Simulation summary

Within DFT-HSE06, substitutional F on the O site in amorphous In-Zn-O (In:Zn = 2:1) (O position with first-shell In at 2.04, 2.05, 2.11 Å in the undefected host, E$_F$ at the CB minimum, (1/2)F$_2$ and (1/2)O$_2$ as energy references) (remark: a learned potential made the glass; not checked against measurements; one site in one model; the ion has left its site, so it's more like an interstitial near a neutral vacancy) is found to have a charged-state formation energy (q = -1) of 0.54 eV.

surface-bound Ni(CH$_3$C(O)CHC(CH$_2$)O) on nickel (111) was studied in r2SCAN+rVV10//rev-vdW-DF2 (remark: the same calculation in rev-vdW-DF2 missed its lab check), where its ΔE$_f$ [Ni(s), CH$_4$(g), H$_2$O(g), H$_2$(g) reference] equals 5.52 eV.

Within RPBE//rev-vdW-DF2, SiHBr$_2$ adsorbed on the Si-terminated (112) surface of tetragonal MoSi$_2$ (remark: the same calculation in rev-vdW-DF2 missed its lab check) is found to have a formation energy referenced to gas-phase HBr, SiH$_4$ and H$_2$ of -1.90 eV.

Within r2SCAN+rVV10//rev-vdW-DF2, CH$_3$C(CH$_2$)N adsorbed on the W (110) facet (remark: the same calculation in rev-vdW-DF2 missed its lab check) is found to have a formation energy referenced to gas-phase CH$_4$, NH$_3$ and H$_2$ of 0.68 eV.

Ti(CH3NCH2)(N(CH3)2)2Cp adsorbed on Si-terminated C49-TiSi2(021) (axes a < c < b) was studied in r2SCAN+rVV10//rev-vdW-DF2 (remark: the same calculation in rev-vdW-DF2 missed its lab check), where its ΔE$_f$ [Ti(s), CH$_4$(g), NH$_3$(g), H$_2$(g) reference] equals 9.35 eV.

Within DD-PBE0, substitutional Cl at the O site in a-InGaZnO with In:Ga:Zn = 4:2:3 (O position with first-shell In at 2.10, 2.11, 2.18 Å in the undefected host, E$_F$ at the CB minimum, (1/2)Cl$_2$ and (1/2)O$_2$ as energy references) (remark: a learned potential made the glass; not checked against measurements; one site in one model; may include the glass's own relaxation) is found to have a charged-state formation energy (q = +1) of 1.20 eV.

MeCp adsorbed on Ir(211) was studied in r2SCAN+rVV10//rev-vdW-DF2 (remark: the same calculation in rev-vdW-DF2 missed its lab check), where its reaction energy of formation from gaseous CH$_4$ and gaseous H$_2$ equals 3.98 eV.

Within DFT-r2SCAN, N vacancy near the amorphous Al$_2$O$_3$/amorphous Si$_3$N$_4$ interface (site with 2 Al and 2 Si neighbors in amorphous Si$_3$N$_4$, 0.2 Å away from interface 2, electron chemical potential at the a-Si$_3$N$_4$ VBM, with respect to N$_2$ molecules) (remark: one site in one model; not checked against measurements) is found to have a ΔH$_f$ (q = +1) of 3.00 eV, a ΔH$_f$ (q = 0) of 4.01 eV and a ΔH$_f$ (q = -1) of 5.72 eV.

Within optB88-vdW//rev-vdW-DF2, CH2C(O)CHCO adsorbed on Rh(111) (remark: the same calculation in rev-vdW-DF2 missed its lab check) is found to have a formation energy referenced to gas-phase CH$_4$, H$_2$O and H$_2$ of 4.22 eV.

PF on Ru/Si-terminated RuSi(110) (CsCl prototype) was studied in RPBE//rev-vdW-DF2 (remark: the same calculation in rev-vdW-DF2 missed its lab check), where its formation energy referenced to gas-phase HF, PH$_3$ and H$_2$ equals -0.49 eV.

vacant O site in amorphous In–Ga oxide (In:Ga = 2:1) (averaged over sites, Fermi level at E$_C$, chemical potential from ½O$_2$) was studied in DD-PBE0 (remark: a learned potential made the glass; not checked against measurements), where its charged-state formation energy (q = +2) equals 3.20 eV.

Within rev-vdW-DF2, AlHCp adsorbed on Al-terminated θ-CuAl2(001) (remark: this method missed its lab check) is found to have an E$_{form}$ (ref. Al(s), CH$_4$(g), H$_2$(g)) of 5.10 eV.